Pb3Zr5Te (space group P63/mcm) by DFT (r2SCAN) => modulus of rigidity 57 GPa, elastic modulus 143 GPa